- Co₂NbOsO₇ [Cc, monoclinic]: PBE+U total magnetic moment per atom 0.00 Bohr magnetons per atom
- Pt5S4 [P21/c]: PBEsol V/N 16.5 Å³/atom
- K2SnGeCl6 [P4/mmm], at 6 GPa: PBEsol V/N 25.9 Å³/atom
- MoS₂, 2D sheet, +1% uniaxial strain along a shortest lattice vector, other dimensions held: non-SCC DFTB+LJ (tight binding) (remark: without LO-TO splitting) highest-frequency Γ mode without LO–TO splitting 723 cm⁻¹